MgPb₄Se₂S₃ (Imm2) was studied in GGA-PBEsol (remark: doubtful: the cell and its end members may not have kept one structure), where its mixing energy relative to MgPb₄S₅ and MgPb₄Se₅ in the Immm structure equals 6.715 meV/atom.